First-principles data

Si(111)–Mg2La interface by r²SCAN → areal energy density of the interface -0.24 J/m²
WN on InAlP2(001) by r²SCAN → areal energy density of the interface -2.23 J/m²
CdZnTe2(001)–Zr3Si2 interface by r²SCAN → areal energy density of the interface 0.22 J/m²
4H-SiC(000-1)–NbIr interface by r²SCAN → areal energy density of the interface 1.00 J/m²